Simulation summary

crystal, symmetry, functional, heat of formation [eV atom⁻¹]
ScHTe, P-6m2, r2SCAN+rVV10, -1.09